Y2Si3 [Imm2] was studied in HISS+SOC, where its density of states N(E) averaged over approximately EF ± 0.2 eV equals 0.245 states/eV per atom.
Within PBEsol, ZrTi2Ni3Si3 [P3m1] (on the lattice of ZrTi2Pt3Si3) (remark: without LO-TO splitting) is found to have a highest optical phonon frequency at Γ of 275 cm⁻¹.
Within HSE06, Ga3Au4 [I4/mmm, No. 139] is found to have a ΔEf of -0.16 eV atom⁻¹.
Within PET-OMAD-S (machine-learned potential), Mo3Ti [Fm-3m, No. 225] is found to have a Hill shear modulus of 59.05 GPa, an isotropic Young's modulus in the Voigt–Reuss–Hill (VRH) scheme of 162.3 GPa, a second-order elastic constant C11 of 334.9 GPa, a second-order elastic constant C12 of 155.3 GPa, a second-order elastic constant C44 of 44.35 GPa and a νH of 0.374.
BaHOBr [P63mc, No. 186] (fixed SrHOBr cell) was studied in HSEsol+SOC (remark: without LO-TO splitting), where its highest optical phonon frequency at Γ equals 3792 cm⁻¹.
ordered MnAlSi0.5Ge0.5 [Imma, No. 74] was studied in r2SCAN, where its density of states N(E) averaged over approximately EF ± 0.4 eV equals 0.321 states/eV per atom, its degree of spin polarisation around EF equals 29.96 %, its maximum zone-centre phonon frequency ω_max of the modelled cell equals 406.6 cm⁻¹, its maximum site-projected spin moment equals 2.457 μB and its energy of mixing ΔE_mix (reference states: MnAlGe and MnAlSi, both in space group P4/nmm) equals 4.308 meV atom⁻¹.
Within SevenNet-l3i5+D3(BJ) (machine-learned potential), Sc3LuC2Cl4 [Pm, No. 6] is found to have a Hill shear modulus of 22.26 GPa, an isotropic Young's modulus in the Voigt–Reuss–Hill (VRH) scheme of 55.67 GPa, a maximum zone-centre phonon frequency ω_max of the modelled cell of 597.2 cm⁻¹, an energy of mixing ΔE_mix (reference states: Lu2CCl2 and Sc2CCl2, both in space group R-3m) of -0.050 meV atom⁻¹ and a νH of 0.250.
Ni6PtPd2Mn3 [C2/m, No. 12] was studied in SevenNet-0 (machine-learned potential), where its S-wave velocity of the polycrystalline material equals 2.225 km s⁻¹ and its Debye temperature from elastic constants equals 319.4 K.
GeSbSe3 [R-3, No. 148] was studied in r2SCAN+D3(BJ), where its density equals 5.345 g/cm^3, its avg. NN distance rNN equals 2.478 Å, its cell length a equals 6.771 Å, its c equals 20.25 Å and its mean interatomic distance between antimony and its 6 nearest neighbouring atoms equals 2.915 Å.
AgCs3Br4 [Pm-3m, No. 221] was studied in PBEsol, where its V/N equals 40.9 Å3/atom.
Within r2SCAN, chalcopyrite SnZnN2 is found to have a V/N of 13.5 Å3/atom.
Al2B [R-3m, No. 166] was studied in r2SCAN, where its intrinsic resistivity at 300 K equals 5.2 μΩ cm.